r2SCAN+rVV10 run on Bi4Pd4Sr3(0 1 0) (Immm), terminated by Bi4Pd4Sr3 over Bi4Pd4Sr3 finished: half the trace of the surface stress tensor (tensile positive) = 0.7 N/m
DFT (r2SCAN) run on Gd4O12Zr3(1 -2 0) (P-1), terminated by O over O and 2 O finished: filled surface-state level above Ev = 0.29 eV, unoccupied surface-state position below the conduction band edge = 0.18 eV, half the trace of the surface stress tensor (tensile positive) = 2.5 N/m
r2SCAN+rVV10 run on Br2La2Pt (R-3m) finished: layer thickness z_max − z_min from atomic coordinates = 7.34 angstrom, monolayer strain on release from the crystal = 0.0 %, repeat distance per layer in the bulk = 10.37 angstrom, minimum interatomic separation between neighbouring layers = 3.89 angstrom
DFT (r2SCAN) run on MgCu2-type Al2Er(1 1 1), terminated by half a plane of Er over 3 Al finished: vacuum work function = 2.7 eV
r2SCAN with HSE06 band edges run on gamma-O2Te, V_O, on the 4a site, fractional coordinates 0.23, 0.36, 0.54 (remark: further charges may be stable) finished: (0/+2) transition level above the valence band = 1.94 eV, (0/+2) transition level below the conduction band = 2.30 eV
r2SCAN with HSE06 band edges run on AlInN2 (Pmc2_1), N_In, μi fixed by the host's decomposition phases finished: defect formation energy ΔHD,q (q = +2, EF = EV) = 4.42 eV, defect formation energy ΔHD,q (q = +1, EF = EV) = 5.09 eV, defect formation energy ΔHD,q (q = 0, EF = EV) = 6.33 eV, defect formation energy ΔHD,q (q = -1, EF = EV) = 8.35 eV
DFT (r2SCAN) run on ScCoxPt1−xSi (x = 0.25) (Pnma), random solid solution finished: average magnitude of the local Co spin moment (atomic spheres) = 1.01 Bohr magnetons
r2SCAN+rVV10 run on SeTe3Zn4 (P-43m), V_Se^×, Se-rich finished: unrelaxed E_form = 4.60 eV, change in total magnetization = 0.0 Bohr magnetons
DFT (r2SCAN) run on Ca2O4Ti(1 0 0) (I4/mmm), terminated by Ca2O4Ti over Ca2O4Ti, from the bulk band edges finished: VBM depth below vacuum = 5.1 eV
r2SCAN+rVV10 with HSE06 band edges run on BeHgTe2 (I-42d), Hg_Te, in the growth limit that most favours this defect (remark: further charges may be stable) finished: defect formation energy ΔHD,q (q = +2, EF = EV) = 0.46 eV, defect formation energy ΔHD,q (q = +1, EF = EV) = 1.29 eV, defect formation energy ΔHD,q (q = 0, EF = EV) = 1.81 eV, defect formation energy ΔHD,q (q = -1, EF = EV) = 3.16 eV, defect formation energy ΔHD,q (q = -2, EF = EV) = 4.44 eV, defect formation energy ΔHD,q (q = -3, EF = EV) = 6.92 eV
DFT (r2SCAN) run on filled skutterudite Co4Sb12Sn(1 0 0), terminated by 2 Sb over 2 Sb and 4 Co and, on the other side, terminated by SnSb4 over 2 Sb finished: mean surface excess energy per unit area = 0.71 J/m^2, directionally averaged mean tensile surface stress f = 1.0 N/m
r2SCAN+rVV10 with HSE06 band edges run on NaCl-type SeSr, Nd_Sr (remark: further charges may be stable; 4f levels left out) finished: (0/+1) donor level above the valence band = 3.02 eV, (0/+1) donor level below the conduction band = 0.05 eV
DFT (r2SCAN) run on Sc0.938Mo0.062N (Fm-3m), random alloy finished: average magnitude of the local Mo spin moment (atomic spheres) = 0.69 Bohr magnetons
hybrid DFT (HSE06) run on quartz (O2Si) (P3_221), Hf_Si-N_O associate (remark: Hf_Si–N_O(+3) may not be converged) finished: complex binding energy (Hf_Si^× + N_O^• + 2 h⁺ -> (Hf_Si-N_O)^•••, positive = bound) = 1.83 eV
DFT (r2SCAN) run on N6Ta5 (P6_3/mcm), dilute limit of Cu doping (remark: it replaces Ta; with a chemical potential of -1.7 eV for the replaced atom) finished: solution energy E_sol (elemental solute reference) = -0.10 eV
r2SCAN+rVV10 run on TlI (Cmcm), (111) surface, ending in Tl over I finished: half the trace of the surface stress tensor (tensile positive) = 0.1 N/m